DFT results

| formula | case | method | force opposing the fragment's departure at 5.13 fs [eV/Å] | force opposing the fragment's departure at 10.42 fs [eV/Å] | force opposing the fragment's departure at 17.06 fs [eV/Å] | force opposing the fragment's departure at 23.34 fs [eV/Å] | force opposing the fragment's departure at 32.02 fs [eV/Å] | force opposing the fragment's departure at 42.38 fs [eV/Å] |
|---|---|---|---|---|---|---|---|---|
| α-quartz SiO2(10-10) with 7.6 vicinal silanols per nm² | recoil ejection of Si(OH) from the surface, single-trajectory MD, 26.13 eV recoil of the whole Si(OH) group along the outward surface normal, 3 Si-O bonds to the surface, Si 1.35 Å below the highest atom, 1.31 nm² cell, 0 K, departing fragment including ligands taken along by the kicked atoms and excluding any that broke off | r2SCAN molecular dynamics | 8.81 | 10.73 | 7.83 | 6.51 | 6.15 | 6.12 |